Computed values

Formula  System  Functional  Remark  Transition-state level, with the zero of energy at the separated reactants [eV]  Surface reaction barrier starting from the adsorbed state [eV]  Change in transition-state energy on inhibition, inhibited minus uninhibited, most favourable site on each surface [eV]  Final-state energy with products adsorbed, relative to reactants at infinite separation [eV]
amorphous SiO2 surface bearing 4.1 OH groups per nm²  reaction MoOF4 → MoOF3* + F* at a full inhibitor layer of acetic acid (bound by AcOH + OH* → C2H3O2* + H2O; 3.4 per nm²), 1.45 nm² surface unit cell  HSE06-D3(BJ)//r2SCAN+rVV10  not checked against measurements; one patch of a glass that a learned potential made; the slab has a lower form  0.58  1.58  0.75  0.43